Computed values

NaHf2N3 [P-3m1, #164]; DFT (r2SCAN); volumetric mass density: 9.28 g/cc; energy relative to competing phases: -146 meV atom⁻¹; atomisation energy per atom: 6.36 eV/atom
Ca8La8Mn7Fe8RhO48 [P1, #1]; r2SCAN+U; volumetric mass density: 5.72 g/cc; energy relative to competing phases: 6 meV atom⁻¹
KPdGa2Ge [C222_1, #20]; r2SCAN+rVV10; volumetric mass density: 5.89 g/cc; energy relative to competing phases: 172 meV atom⁻¹; atomisation energy per atom: 3.37 eV/atom; DOS at the Fermi level: 0.26 per eV per atom
HgCd3S4 [P-43m, #215]; r2SCAN+rVV10; volumetric mass density: 5.49 g/cc; energy relative to competing phases: 15 meV atom⁻¹; atomisation energy per atom: 2.76 eV/atom
Ruddlesden-Popper Sr3Mn2O7; DFT (r2SCAN); volumetric mass density: 5.59 g/cc; atomisation energy per atom: 5.35 eV/atom
K2Sn2Se5 [C2/c, #15]; r2SCAN+rVV10; volumetric mass density: 4.41 g/cc; energy relative to competing phases: -7 meV atom⁻¹; atomisation energy per atom: 3.32 eV/atom
La3AgN [Pnma, #62]; DFT (r2SCAN); volumetric mass density: 6.84 g/cc; energy relative to competing phases: -23 meV atom⁻¹; atomisation energy per atom: 4.65 eV/atom; DOS at the Fermi level: 0.63 per eV per atom
Mg3Ir4Sn [Im-3m, #229]; DFT (r2SCAN); volumetric mass density: 13.15 g/cc; energy relative to competing phases: 10 meV atom⁻¹; atomisation energy per atom: 5.01 eV/atom; DOS at the Fermi level: 0.29 per eV per atom
Cu2Al2TeS3 [C2]; r2SCAN+rVV10; volumetric mass density: 4.18 g/cc; energy relative to competing phases: 45 meV atom⁻¹; atomisation energy per atom: 4.21 eV/atom
BaHo2FeS5 [I4/mcm]; DFT (r2SCAN); volumetric mass density: 5.79 g/cc; energy relative to competing phases: 87 meV atom⁻¹
LiVO(AsO4) [P2_1/m, #11]; r2SCAN+U; volumetric mass density: 3.67 g/cc; energy relative to competing phases: 34 meV atom⁻¹
Co2Si-type Fe2P; DFT (r2SCAN); volumetric mass density: 7.12 g/cc; energy relative to competing phases: 7 meV atom⁻¹; atomisation energy per atom: 4.56 eV/atom; DOS at the Fermi level: 0.23 per eV per atom [observed: density = 6.86 g/cm³ (allabogdanite)]